Computed values

| crystal | space group | system | method | result |
|---|---|---|---|---|
| VCs3O2S2(100) surface | Imm2, No. 44 | 13.0 Å slab | GGA-PBEsol | mean nearest-neighbour distance 2.246 Å; height difference between the highest and lowest nuclei in the film 10.17 Å; shortest nearest-neighbor distance 1.674 Å |
| Pd3Te2(0001) surface | R32, No. 155 | 10.6 Å slab | r²SCAN | mean nearest-neighbour distance 2.654 Å; height difference between the highest and lowest nuclei in the film 9.167 Å; shortest nearest-neighbor distance 2.624 Å |
| Rh2MgCa2(100) surface | P4/mbm, No. 127 | 6.9 Å slab | r²SCAN | mean nearest-neighbour distance 2.688 Å; height difference between the highest and lowest nuclei in the film 6.083 Å; shortest nearest-neighbor distance 2.510 Å |
| BaAg2GaSn | P4/nmm | (100) surface, 11.8 Å film | r²SCAN | mean nearest-neighbour distance 2.853 Å; height difference between the highest and lowest nuclei in the film 9.828 Å; shortest nearest-neighbor distance 2.590 Å |
| MgZrO3 (magnesium zirconate) | R-3, No. 148 | (0001) surface plane, 9.4 Å slab | HSE | mean nearest-neighbour distance 1.955 Å; height difference between the highest and lowest nuclei in the film 7.961 Å; shortest nearest-neighbor distance 1.877 Å |
| CrNb(110) surface | Pm-3m, No. 221 | 6.5 Å slab | r²SCAN | mean nearest-neighbour distance 2.644 Å; height difference between the highest and lowest nuclei in the film 4.503 Å; shortest nearest-neighbor distance 2.613 Å |
| CuPdBr6 | C2/m, No. 12 | 2D slab, 1-layer | r²SCAN+D3(BJ) | mean nearest-neighbour distance 2.466 Å; out-of-plane distance between the outermost atoms 3.361 Å; lattice parameter along the a axis 6.333 Å; lattice parameter b 6.606 Å |
| NiRuMo(010) surface | P21/m, No. 11 | 4.2 Å slab | r²SCAN | mean nearest-neighbour distance 2.433 Å; height difference between the highest and lowest nuclei in the film 1.987 Å; shortest nearest-neighbor distance 2.428 Å |
| MnLaSbO6(11-20) surface | P312, No. 149 | 7.7 Å slab | HSE | mean nearest-neighbour distance 1.913 Å; height difference between the highest and lowest nuclei in the film 6.972 Å; shortest nearest-neighbor distance 1.722 Å |
| ZnAu2Y3(110) surface | P4/mmm, No. 123 | 12.6 Å slab | r²SCAN | mean nearest-neighbour distance 3.010 Å; height difference between the highest and lowest nuclei in the film 10.20 Å; shortest nearest-neighbor distance 2.940 Å |
| CuAg4 | - | (001) slab, film thickness ~9 Å, {111}-oriented with respect to the parent cubic axes, Au in place of the outermost Ag | GGA-PBEsol | mean nearest-neighbour distance 2.726 Å; out-of-plane distance between the outermost atoms 6.990 Å; nearest-neighbour distance from a substitution site to the rest of the slab 2.699 Å |
| TaMnFeSn | F-43m | (110) surface, 10.7 Å film | r²SCAN | mean nearest-neighbour distance 2.608 Å; height difference between the highest and lowest nuclei in the film 9.722 Å; shortest nearest-neighbor distance 2.563 Å |